{"formula": "Au₈Ni", "sg": "I4/mmm", "case": "ε_[100] = -2%, uniaxial", "xc": "PBEsol", "density of states within about 0.2 eV of the Fermi level [states/eV per atom]": 0.371, "energy relative to the unstrained cell [meV/atom]": 1.519, "uniaxial stress, positive in tension [GPa]": -1.685}
{"formula": "orthorhombic-I HfO₂", "case": "under +4.5% shear between [001] and [010]", "xc": "AK13", "electron effective mass [electron masses]": 1.52}
{"formula": "Ni₃As₂Te₂", "sg": "C2/m", "xc": "r²SCAN", "mean distance from the As site to its 5 nearest neighbours [Å]": 2.460}
{"formula": "InFeY", "sg": "C2/m", "case": "at 6 GPa", "xc": "PBEsol", "longest distance from In to its first shell of neighbours [Å]": 2.667, "change in volume [%]": -5.970}